crystal; symmetry; system; method; remark; result
molybdenum; Im-3m, #229; tensile axis ∥ [210], all other σij = 0; r²SCAN; -; "transverse strain ε⊥ orthogonal to [001] and the load under an applied tensile strain of 13.4% -4.9 %; transverse strain ε⊥ orthogonal to [001] and the load under an applied tensile strain of 15% -5.5 %; transverse strain ε⊥ orthogonal to [001] and the load under an applied tensile strain of 17.5% -6.9 %"
SiO2(101) surface (α-cristobalite) bearing 4.9 OH/nm² as single silanols; -; "reaction O-HfCl3* + H2O2 → O-HfCl2(OOH)* + HCl (co-reactant's ligand exchange; following O-H* + HfCl4 → O-HfCl3* + HCl; the grafted Hf is bonded to one O and one OH of the surface), surface supercell of 1.63 nm²"; r²SCAN+rVV10; -; "zero-point energy correction to the activation energy from the adsorbed state -0.09 eV; zero-point correction to ETS, with the separated reactants as the zero of energy -0.03 eV; zero-point vibrational energy (ZPVE) correction to the adsorption energy of the reactant before it reacts 0.05 eV; ZPE correction to the reaction energy, separated reactants → separated products -0.10 eV"
non-crystalline HfF4; -; reaction Hf(C2H5)* + 3 F* → Hf vacancy + HfF3(C2H5)(g) at a top Hf atom (originally bonded to 6 F), cell area 1.39 nm²; HSE06-D3(BJ)//r²SCAN+rVV10; "not checked against measurements; one site of one small amorphous model"; E_des of the etch product 2.78 eV
4H-silicon carbide; -; vacancy on the C sublattice, 4H polytype, charge -2, on the C site with 4 Si at 1.89 Å, atom: Si with 3 C at 1.90 to 1.97 Å and 1 Si at 2.46 Å, 1.9 Å from the defect; HSE06 ΔSCF on r²SCAN geometries; "such values missed their lab check; the frozen core may make Si's shifts 10 to 20% too large"; "ΔEB(Si 2p) relative to the same site in the perfect lattice -1.72 eV; Si 2p BE shift referenced to the mean over Si sites in the pristine host -1.70 eV"
clean NiAl(110) surface after uptake of 1.1 H atoms/nm²; -; reaction H(g) → H(surface), cell area 0.92 nm²; RPBE//r²SCAN+rVV10; r2SCAN+rVV10 missed its lab check; mean energy change of the reaction on going from zero to this coverage -2.45 eV
single W adatom on W(110) with 25% of the surface-layer atoms replaced by Ru; -; -; transition-state theory on r²SCAN+rVV10; "not checked against measurements; the added element's arrangement is assumed"; "site-to-site jump frequency per path along the easiest direction at 25 °C 2.5e-10 s⁻¹; site-to-site jump frequency per path along the easiest direction at 100 °C 6.5e-06 s⁻¹; site-to-site jump frequency per path along the easiest direction at 250 °C 0.69 s⁻¹; site-to-site jump frequency per path along the easiest direction at 400 °C 420 s⁻¹"
amorphous InGaZnO4 of low density (5.53 g/cm³); -; O atom (bonded to 2 In, 1 Ga and 1 Zn at 1.91 to 2.31 Å), defect-free, quenched sample 5; r²SCAN; "such values missed their lab check; a learned potential made the glass"; "¹⁷O C_Q 1.83 MHz; electric-field-gradient (EFG) asymmetry η 0.74"
the reaction CCHCH2CC* → CCHCHCC* + H* on Ru(0001); -; -; harmonic transition-state theory on rev-vdW-DF2; this method missed its lab check on barriers; "200 °C forward rate constant, log10(k/s⁻¹) 5.8; 300 °C forward rate constant, log10(k/s⁻¹) 7.1; 400 °C forward rate constant, log10(k/s⁻¹) 8.0; log10 kb (s⁻¹ per site, unit coverages) at 300 °C 4.5"
amorphous In2O3 (a-In2O3); -; "In atom (bonded to 6 O; 3.84 Å from the defect) at an O vacancy (charge 0; the missing O was bonded to 3 In; nearest metals In at 1.9 Å, In at 2.4 Å, In at 3.1 Å, In at 3.7 Å and In at 3.8 Å)"; r²SCAN; "not checked against measurements; a learned potential made the glass; the structure isn't a minimum in HSE06; it may ionize in a larger cell; includes a lasting rearrangement of the glass; with the core hole its sign may differ"; "initial-state chemical shift of the In 1s binding energy from its mean in the defect-free film -0.16 eV; defect-induced initial-state shift in the In 1s binding energy of the same atom 0.14 eV"
reaction Ti(N(CH3)2)3(NH2)(Cp)* → Ti(N(CH3)2)3(Cp)* + NH2* on N/Ti-terminated TiN(100); -; -; harmonic transition-state theory on RPBE//rev-vdW-DF2; -; "200 °C forward rate constant, log10(k/s⁻¹) 13.0; 300 °C forward rate constant, log10(k/s⁻¹) 13.1; 400 °C forward rate constant, log10(k/s⁻¹) 13.1; log10 kb (s⁻¹ per site, unit coverages) at 300 °C 0.5"
gaseous GeH2(NH2)2; -; name: diaminogermane; B2GP-PLYP-D3(BJ)//ωB97X-D3(BJ); not checked against measurements; "IP_vert 9.58 eV; adiabatic ionization potential 8.64 eV"
gaseous GaMe3(NH3); -; name: amminetrimethylgallium; ωB97M-V without VV10//ωB97X-D3(BJ); -; permanent dipole moment 4.32 D
ordered Hf0.5Zr0.5O2; Cmmm, #65; Al incorporated on the Zr sublattice; DD-RSH-CAM; -; "r_min(Al–O), charge state q = -1 1.98 Å; displacement of Al from the lattice site in charge state -1 0.02 Å"
WSi2; I4/mmm; randomly placed B atoms on Si sites, 12.2 per 100 lattice sites, or 18% of the Si sites; GGA-PBEsol; -; "atomic RMSD from ideal lattice sites 0.09 Å; largest principal strain against the perfect crystal at equal volume (in any cell, uncertain by up to 2 points) 1.3 %"
self-trapped-hole peroxide state (q = +2) in a-In-Ga-Zn-O with In:Ga:Zn = 2:1:2; -; within a few Å of an O site at EV, initially d(O–In) = 2.02, 2.08 Å and d(O–Zn) = 2.14 Å; r²SCAN; "a learned potential made the glass; not checked against measurements, and a related check on crystals missed; a single hole may be bound too weakly; one site in one model; includes a lasting rearrangement of the glass; the holes would rather be in the valence band"; effective correlation energy U 0.09 eV
amorphous In-Ga-Zn oxide (In:Ga:Zn = 5:1:3); -; O atom (bonded to 3 In at 2.11 to 2.21 Å), defect-free, quenched sample 1; r²SCAN with semicore states; "such values missed their lab check; a learned potential made the glass"; ¹⁷O C_Q -3.51 MHz
metathesis reaction TaF5 + Si2H6 → TaHF4 + SiH3SiH2F in the gas phase; -; -; CCSD(T)//ωB97X-D3(BJ); "not checked against measurements; its basis overbinds saddles with such heavy atoms, so the barrier is probably too low"; 298 K activation enthalpy for the singlet channel measured from the separated-reactant asymptote 66.9 kJ/mol
amorphous Al2O3 with 7.2×10¹⁴ OH/cm²; -; reaction O-H* + AlMe2(OiPr) → O-AlMe(OiPr)* + CH4 (AlMe2(OiPr) = isopropoxodimethylaluminium), supercell area of 1.11 nm²; optB88-vdW//r²SCAN+rVV10; "r2SCAN+rVV10 missed its lab check on barriers; one patch of a glass that a learned potential made; the slab has a lower form"; transition-state energy relative to the separated reactants -1.82 eV
aqueous silicon–hydrogen bond oxidation in the SiH2(GeH3)–H cluster model of SiGe with H2O2 as the oxidant; -; 1 M etchant, +3 explicit H2O, multi-step oxidation; r²SCAN-D4/SMD//B3LYP-D4; this method missed its lab check; "Δ‡G at 25 °C (greatest increase from the reactants or any preceding local minimum) 94.3 kJ/mol; log10 of the per-bond transition state theory rate in s⁻¹ at 25 °C in 1 M etchant -3.7"
copper (111) surface, bare before adsorption, with 9.1 × 10¹⁴ F atoms/cm² adsorbed; -; reaction F(g) → F(surface), cell area 0.66 nm²; rev-vdW-DF2//r²SCAN+rVV10; r2SCAN+rVV10 missed its lab check; mean energy change of the reaction on going from zero to this coverage -3.90 eV
non-crystalline In–Ga–Zn oxide with [In]:[Ga]:[Zn] = 2:1:1; -; "O atom (bonded to 2 In, 1 Ga and 1 Zn; 2.59 Å from the defect) at an O vacancy holding two H (charge 0; as two H on metals; the missing O was bonded to 2 In and 2 Zn; nearest metals Zn at 2.0 Å, In at 2.1 Å, In at 2.2 Å, Zn at 2.5 Å and Zn at 3.4 Å)"; r²SCAN; "such values missed their lab check; a learned potential made the glass"; "¹⁷O C_Q -2.86 MHz; electric-field-gradient (EFG) asymmetry η 0.86"
silicon (100)-(2×1) surface with one NH2 group and one hydrogen atom per dimer and the groups lined up on one side of the row; -; "band of the antisymmetric N-H stretch of NH2 bonded to Si (the lower in wavenumber of 2 such; one mode per cell) at the reacting site after the step N-H* + MoO2Cl2 → N-MoO2Cl* + HCl, simulation cell of 1.2 nm²"; r²SCAN+rVV10; the product may have lower forms; "ω_harm 3544 cm-1; ν_anh (Morse estimate) 3385 cm-1; harmonic wavenumber ν̃ of the deuterated analogue (D instead of H) 2610 cm-1"
amorphous In-Ga-Zn oxide (In:Ga:Zn = 1:1:4); -; O atom (bonded to 3 In and 1 Zn at 1.94 to 2.16 Å), defect-free, quenched sample 2; r²SCAN with semicore states; "such values missed their lab check; a learned potential made the glass"; ¹⁷O C_Q 1.67 MHz
pair of neutral V and Pd atoms in vacuum; -; lowest-energy electronic solution found, vs. two non-interacting atoms; scalar-relativistic Hartree-Fock; not checked against measurements; "pair potential V(r) at r = 1.2 Å 46.22 eV; pair potential V(r) at r = 1.3 Å 29.33 eV; pair potential V(r) at r = 1.4 Å 18.91 eV; pair potential V(r) at r = 1.5 Å 12.53 eV; pair potential V(r) at r = 1.6 Å 8.332 eV; pair potential V(r) at r = 1.8 Å 3.321 eV"